Simulation summary

compound & case & theory & remark & BE(Hf 4f7/2) relative to E$_{vac}$ of the surface prior to adsorption (single-line experimental calibration) [eV] \\
\hline
($\bar{1}$11)-oriented monoclinic HfO$_2$ after surface hydroxylation (2.3 × 10¹⁴ terminal and 2.3 × 10¹⁴ bridging OH groups/cm²) & surface Hf atom (bonded to 6 O, and to N of the adsorbate; 1.5 Å below the adsorbate-free surface's top heavy atom) beside intact adsorbed SiMe3(NHSiMe3), adsorbate coverage of 0.76 per nm² & PBEsol ΔSCF on r²SCAN+rVV10 geometries & its lab check passed, but had no case like this; its calibration, in a metal, may not carry over; less sure for a transition metal in a compound & 21.09 \\